First-principles data

Task: estimate the r2SCAN result for Heusler AlCu2Ti (biaxial ε∥ = -1.6%, (001) plane).
Answer: density of states within about 0.2 eV of the Fermi level 0.393 states/eV per atom, mean Fermi velocity 5.277 10⁵ m/s, energy relative to the unstrained cell 2.309 meV/atom and mean in-plane stress, positive in tension -2.160 GPa

Q: What does LDA give for Bi2Hf (P4/nmm)?
A: The density of states within about 0.2 eV of the Fermi level is 0.412 states/eV per atom.

Task: estimate the HSE06 result for AlZnNi3La (P2/m).
Answer: density of states within about 0.2 eV of the Fermi level 0.487 states/eV per atom

Task: estimate the PBEsol result for GaHg3Ba2 (Pmm2) (remark: doubtful).
Answer: density of states within about 0.2 eV of the Fermi level 0.565 states/eV per atom